DFT results

Compound, Space group, Case, Method, Remark, Result
CsCuS₄ (120), No. 19, -, r2SCAN+rVV10, perhaps lowered by a distortion, E_surf 0.40 J m⁻²
NdGaTe₂, No. 63, -, r2SCAN+rVV10, 4f levels left out, calculated bandgap energy 0.00 eV
NdSbSe, P4/nmm, -, r2SCAN+rVV10, 4f moments left out, magnetic moment 0.00 μ_B/atom
CaMnFeGe₂, No. 119, -, r²SCAN, -, incompressibility 76 GPa
Ti₁₃In₃, No. 187, -, r²SCAN, the magnetic order is undecided, magnetic moment 0.01 μ_B/atom
Fe₅Al₃B₂, No. 127, -, r²SCAN, -, ΔEf -0.17 eV per atom
CsNb₃O₈, No. 11, -, r²SCAN, -, magnetic moment 0.00 μ_B/atom
AgCuAl₂Te₄, No. 82, -, a search for surface states (r2SCAN), may differ on a face or cut of like energy, calculated extension of empty surface states into the gap from the conduction band edge 0.00 eV; calculated in-gap extent of occupied surface states above the bulk VBM 0.00 eV; calculated energy range of the band gap covered by surface states 0.00 eV
Ba₂Cr₂Ti₄O₁₃, No. 12, -, r2SCAN+U, -, ρ_calc 4.89 g cm⁻³; E_compound − E_competing phases 1 meV per atom
Rb2Pt2Ge, Cccm, no spin, optB86b-vdW, -, ΔEf -0.28 eV per atom
D019 Zr₃Al (0001), -, -, r²SCAN, -, E_surf 1.83 J m⁻²
niobium monosulfide, No. 187, "neutral S vacancy, S-rich conditions", r²SCAN, -, ΔEf 2.78 eV